Computed values

Calculations on manganese-doped Hf<sub>0.5</sub>Zr<sub>0.5</sub>O<sub>2</sub> in the polar Pca2_1 phase, Mn on 6.25% of cation sites with compensating V_O on 3.12% of O sites (stress-free, one quasi-random Hf15Zr15Mn2O62 cell) with r2SCAN+rVV10 yield an average dynamical charge of Mn, Born (transverse) of 2.45 e, an average dynamical charge of Hf, Born (transverse) of 5.20 e, an average dynamical charge of Zr, Born (transverse) of 5.29 e and an average dynamical charge of O, Born (transverse) of -2.62 e.